formula; symmetry; theory; total energy with respect to the I-4m2-ordered phase [meV per atom]
CrHfCN; Fdd2; MACE-MPA-0 (machine-learned potential); -9.240